Computed values

alpha-Al2O3 [R-3c], C on O's site next to Ga on Al's site, charge +2, atom: C with 2 O at 1.52 to 1.56 Å, 1 Ga at 1.98 Å and 2 Al at 2.05 to 2.13 Å, part of the defect by r²SCAN ΔSCF (remark: such values missed their lab check) → initial-state C 1s binding-energy shift with respect to the C_Al defect with charge +1 -4.24 eV
HfO2(001) (monoclinic, aminated, 3.8 bridging NH2 + 3.8 bridging OH per nm²), C atom (bonded to O and 2 C; one of 2 alike) of intact adsorbed acetylacetone (enol), surface concentration Γ = 0.95 nm⁻² by r²SCAN ΔSCF on r²SCAN+rVV10 geometries (remark: not checked against measurements; the surface is metastable, as it has a lower form; at best metastable, as a reacted form is lower) → initial-state part of the C 1s shift (relative to C bonded to O and 2 C in gaseous Hacac, C-O 1.25 Å, C-C 1.43 to 1.50 Å) 0.90 eV
La2O3(0001) (hexagonal, hydroxylated, 10.0 OH/nm²), C atom (in C3H9Si; bonded to 3 H and Si; one of 3 alike) of reacted SiMe3Cl (split into C3H9Si (on O) and Cl (on La)), surface concentration Γ = 0.83 nm⁻² by r²SCAN ΔSCF on r²SCAN+rVV10 geometries (remark: not checked against measurements; one of several forms of this termination; the surface is metastable, as it has a lower form; other products may be lower) → initial-state effect on the C 1s CLBE shift, referenced to C bonded to 3 H and Si in SiMe3Cl vapor -1.13 eV
unpassivated germanium (100) in the p(2×2) tilted-dimer structure, C atom (bonded to 2 H, C and S) of intact adsorbed BuSH, surface concentration Γ = 0.78 nm⁻² by r²SCAN ΔSCF on r²SCAN+rVV10 geometries (remark: not checked against measurements) → initial-state part of the C 1s shift (relative to C bonded to 2 H, C and S in gaseous BuSH) 1.23 eV
bare TiN(100), C atom (bonded to 2 H, N and C; C-N 1.45 Å, C-C 1.53 Å) of intact adsorbed Hf(NEtMe)4, coverage 0.56 per nm² by r²SCAN ΔSCF on r²SCAN+rVV10 geometries (remark: not checked against measurements) → initial-state part of the C 1s shift (relative to C bonded to 2 H, N and C in gaseous Hf(NEtMe)4, after adding the adsorbate-free surface's work function) 0.14 eV
SiO2 on 4H-SiC(11-20), C atom (bonded to 3 Si at 1.78 to 1.79 Å; 2.1 Å from the defect's centre; 3.5 Å into the 4H-SiC from the interface) at a Si vacancy (charge -3; spin moment 1 μB; 5.3 Å into the 4H-SiC from the interface) in a stack by PBEsol ΔSCF on HSE06 geometries (remark: atoms' shifts narrowly missed their lab check; one small model of the interface) → initial-state C 1s binding energy shift relative to the same atom in the defect-free structure -2.65 eV, C 1s chemical shift due to final-state effects, relative to the same atom in the defect-free system -0.23 eV
amorphous SiO2 with surface densities of 2.1 OSi(CH3)3 and 2.1 OH per nm², C atom (in CO; bonded to O, and to C and Si of the surface) of reacted CO (turned into C2H3O (with CH3 from the slab, on Si)), surface concentration Γ = 0.69 nm⁻² by r²SCAN ΔSCF on r²SCAN+rVV10 geometries (remark: not checked against measurements; one small patch, and a learned potential made the glass; the surface is metastable, as it has a lower form; other products may be lower) → C 1s binding-energy shift excluding final-state relaxation, relative to C bound to O in gaseous CO -1.33 eV
clean (010)-oriented NiSi surface (Pnma convention, b shorter than a and c), C atom (bonded to 3 H and N; C-N 1.45 Å; one of 8 alike) of intact adsorbed Ta(NMe2)5, surface concentration Γ = 0.44 nm⁻² by r²SCAN ΔSCF on r²SCAN+rVV10 geometries (remark: not checked against measurements; the thin slab distorts; the surface is metastable, as it has a lower form; at best metastable, as a reacted form is lower) → initial-state part of the C 1s shift (relative to C bonded to 3 H and N in gaseous Ta(NMe2)5, after adding the adsorbate-free surface's work function) 2.15 eV
clean (111) surface of palladium, C atom (in C2H5Al; bonded to 3 H and C) of reacted AlEt3 (split into C2H5Al (on Pd) and 2 × C2H5 (on Pd)), surface concentration Γ = 0.95 nm⁻² by r²SCAN ΔSCF on r²SCAN+rVV10 geometries (remark: not checked against measurements; other products may be lower) → initial-state part of the C 1s shift (relative to C bonded to 3 H and C in gaseous AlEt3, after adding the adsorbate-free surface's work function) 1.12 eV
clean (001)-oriented C54 TiSi2 surface, C atom (bonded to 3 H and N; C-N 1.45 Å; one of 4 alike) of intact adsorbed Sn(NMe2)4, surface concentration Γ = 0.64 nm⁻² by r²SCAN ΔSCF on r²SCAN+rVV10 geometries (remark: not checked against measurements; the thin slab distorts; the surface is metastable, as it has a lower form; partly dissociated, with a bond stretched by over 18%; at best metastable, as a reacted form is lower) → C 1s initial-state CLS (vs. C bonded to 3 H and N in gas-phase TDMASn, adsorbate-free surface work function added) 0.12 eV
bare cubic TaN(100), distorted, C atom (bonded to 3 H and N; one of 6 alike) of intact adsorbed SiH(NMe2)3, coverage 0.65 per nm² by r²SCAN ΔSCF on r²SCAN+rVV10 geometries (remark: not checked against measurements; the thin slab distorts; the surface is metastable, as it has a lower form; the slab is probably too thin, so it may be 0.4 eV off) → initial-state part of the C 1s shift (relative to C bonded to 3 H and N in gaseous SiH(NMe2)3, after adding the adsorbate-free surface's work function) 0.73 eV
bare In0.5Ga0.5As(110), C atom (bonded to 3 H and O) of intact adsorbed MeOH, coverage 0.69 per nm² by r²SCAN ΔSCF on r²SCAN+rVV10 geometries (remark: not checked against measurements; the alloy is an ordered stand-in) → initial-state part of the C 1s shift (relative to C bonded to 3 H and O in gaseous MeOH) 1.19 eV
clean (111) surface of aluminum, C atom (bonded to H, 2 C and Hf; one of 5 alike) of intact adsorbed HfCp(NMe2)3, surface concentration Γ = 0.91 nm⁻² by r²SCAN ΔSCF on r²SCAN+rVV10 geometries (remark: not checked against measurements) → initial-state part of the C 1s shift (relative to C bonded to H, 2 C and Hf in gaseous HfCp(NMe2)3, after adding the adsorbate-free surface's work function) 1.48 eV
pristine RuAl (110) facet, C atom (bonded to H, 2 C and Co; one of 5 alike) of intact adsorbed CoCp(CO)2, surface concentration Γ = 1.00 nm⁻² by r²SCAN ΔSCF on r²SCAN+rVV10 geometries (remark: not checked against measurements) → initial-state part of the C 1s shift (relative to C bonded to H, 2 C and Co in gaseous CoCp(CO)2, after adding the adsorbate-free surface's work function) 0.70 eV
bare Pt(111), C atom (in C5MoO5; bonded to O and Mo) of reacted Mo(CO)6 (split into C5MoO5 (on Pt) and CO (on Pt)), coverage 0.94 per nm² by r²SCAN ΔSCF on r²SCAN+rVV10 geometries (remark: not checked against measurements; other products may be lower) → initial-state part of the C 1s shift (relative to C bonded to O and Mo in gaseous hexacarbonylmolybdenum, after adding the adsorbate-free surface's work function) 0.89 eV